First-principles data

With DD-RSH-CAM, we obtain for the point defect Si_i in ordered ZnSe0.25S0.75 (P-43m) (an ordered alloy) (remark: a lower state may be missing; a charge may not be stable; this method missed its lab check) a transition level above valence band (0/-1) of 3.16 eV and a transition level below conduction band (0/-1) of 0.55 eV.

With HSE06 hybrid DFT, we obtain for the C_Si–Au_Si pair in diamond cubic Si (in its lowest form at each charge) a transition level above valence band (+1/0) of 0.26 eV, a pressure coefficient of the transition level's height above the valence band (+1/0) of -1 meV/GPa and a pressure coefficient of the transition level's depth below the conduction band (+1/0) of -17 meV/GPa.

With r2SCAN meta-GGA, we obtain for P on Ge's site next to a vacancy of Ge in diamond-cubic Ge (Fd-3m) (in its lowest form at each charge) (remark: the spin is unsure) a transition level above valence band (0/-1) of 0.05 eV, a pressure coefficient of the transition level's height above the valence band (0/-1) of 0 meV/GPa and a pressure coefficient of the transition level's depth below the conduction band (0/-1) of 46 meV/GPa.

With DD-RSH-CAM + a hydrogenic model with r²SCAN's band mass, we obtain for Ca on Sb's site in rhombohedral Sb2Te3 (R-3m) (remark: an unsure finite-size correction; spin-orbit coupling matters here, and is left out; this method missed its lab check) a transition level above valence band (0/-1) of 0.00 eV and a transition level below conduction band (0/-1) of 0.28 eV.

Calculations on the V_O–Mg_Si pair in α-quartz SiO2 (net spin 0 μB at charge 0 and 1 μB at charge -1, in a metastable form at charge 0) with HISS (remark: it has rearranged away from the named sites; this method missed its lab check) yield a transition level above valence band (0/-1) of 4.93 eV and a transition level below conduction band (0/-1) of 4.05 eV.

Calculations on the point defect Na_Mo in 3R-MoS2 with DD-RSH-CAM yield a transition level above valence band (0/-1) of 0.09 eV.

With HISS, we obtain for the V_Al–Sc_Al pair in 2H-AlN (net spin 1 μB at charge -2 and 0 μB at charge -3, in a metastable form at charge -2) (remark: this method missed its lab check) a transition level above valence band (-2/-3) of 3.27 eV and a transition level below conduction band (-2/-3) of 3.34 eV.

With HSE06 hybrid DFT, we obtain for the point defect Se_O in Dy2O3 (Ia-3) (remark: the host's gap may be too narrow; 4f levels left out) a transition level above valence band (+4/+2) of 1.25 eV, a transition level below conduction band (+4/+2) of 4.21 eV, a transition level above valence band (+2/0) of 1.89 eV, a transition level below conduction band (+2/0) of 3.57 eV, a transition level above valence band (0/-1) of 5.14 eV and a transition level below conduction band (0/-1) of 0.32 eV.

With r²SCAN with HSE06 band edges + a hydrogenic model with r²SCAN's band mass, we obtain for the point defect Se_P in zinc-blende AlP (remark: this method missed its lab check) a transition level above valence band (+1/0) of 2.23 eV and a transition level below conduction band (+1/0) of 0.05 eV.

With r2SCAN meta-GGA, we obtain for the P_Si–Ge_Si pair in β-Si3N4 (P6_3/m) (net spin 1 μB at charge -2 and 0 μB at charge -3) (remark: it has rearranged away from the named sites; one charge is never the lowest (negative U); the pair isn't bound at some charges; this method missed its lab check) a transition level above valence band (-2/-3) of 4.05 eV and a transition level below conduction band (-2/-3) of 0.94 eV.

With DD-r²SCAN, we obtain for Al on Ga's site next to interstitial O in InGaZnO4 (P2/m) (with its cations ordered, net spin 0 μB at charge +2 and 1 μB at charge +1) a transition level above valence band (+2/+1) of 0.85 eV and a transition level below conduction band (+2/+1) of 3.23 eV.

With HISS, we obtain for the point defect Re_In in bixbyite In2O3 (on the In site with 6 O neighbours at a mean 2.19 Å, net spin 0 μB at charge +4 and 1 μB at charge +3) (remark: this method missed its lab check) a transition level above valence band (+4/+3) of 0.89 eV and a transition level below conduction band (+4/+3) of 2.66 eV.